Calculated properties

When triclinic Cu11V6O26 (P-1, no. 2) is calculated with DFT-r2SCAN, the Bader partial charge averaged over Cu sites is 1.26 e, the Bader partial charge averaged over V sites is 2.25 e and the Bader partial charge averaged over O sites is -1.05 e.

We ran DFT-r2SCAN on trigonal PbInIO6 (P312, no. 149) and found that its me* is 0.55 mₑ.